{"formula": "LiTaN2", "sg": "Fd-3m", "xc": "DFT (r2SCAN)", "enthalpy of formation [eV atom⁻¹]": -1.22}
{"formula": "Ca2Mn3Sb2O12", "sg": "P312", "xc": "DFT (r2SCAN)", "atomic volume [Å³/atom]": 12.1}